| Compound | Symmetry | System | Method | Remark | Result | experimental value |
|---|---|---|---|---|---|---|
| Ba₂InO₃F(100) slab | P4/nmm, #129 | 8.3 Å film | DFT (r2SCAN) | - | electron affinity 2.35 eV | - |
| SrAgCu₂Sb₂(101̄0) slab | P3̄m1, #164 | 7.6 Å film | DFT (r2SCAN) | - | computed band gap 0.00 eV | - |
| ZrNbGa | P4/nmm | - | DFT (r2SCAN) | - | formation energy -0.51 eV/atom | - |
| NiTi | P21/m | (001) surface, 13.9 Å film | hybrid DFT (HSE06) | - | computed band gap 0.00 eV | bulk NiTi (martensite, P21/m): band gap 0 eV (metallic, no gap) |
| In₂Te(100) slab | C2/m, #12 | 12.9 Å film | optB88-vdW | doubtful: it includes the strain energy of another functional's geometry | surface energy 0.37 J/m2 | - |
| Sr3In2P4 | Pnnm | (001) surface, 6.4 Å film | hybrid DFT (HSE06) | - | computed smallest direct gap 0.612 eV | - |
| KAcSeTe | R3m, #160 | neutral antisite Ac on the K sublattice (Ac_K), 28-atom cell, from the pure elements | SCAN+rVV10 | doubtful: it includes the strain energy of another functional's geometry | formation energy 0.58 eV | - |
| TlCr5S8 | C2/m | neutral Cr vacancy (site 2 of 3), 28-atom cell, from the pure elements | PET-OMat-S (machine-learned potential) | not the ground state | formation energy 2.41 eV | - |
| copper zinc tin sulphide | I4̄2m, #121 | Zr atom occupying a Cu lattice site (Zr_Cu), 1 in 10 | DFT (r2SCAN) | doubtful: the moment doesn't fit the electron count, so bands are partly filled on this k-mesh | computed gap between filled and empty levels 0.000 eV | - |
| Hf3P | Cmcm | (010) surface, 15.4 Å film | DFT (r2SCAN) | - | work function 4.01 eV | - |
| Pt3Zn2 | R-3m | (10-11) surface, 4.8 Å film | DFT-LDA | - | density of states within about 0.2 eV of the Fermi level 0.660 states/eV per atom | - |
| La₃Mn₂Sb₃O₁₄ | R3̄m, #166 | Ga atom occupying a Mn lattice site (Ga_Mn) (8-fold site), 1 in 4 | DFT (r2SCAN) | - | net spin moment of the cell 15.93 μB; largest spin moment on one atom 4.396 μB | - |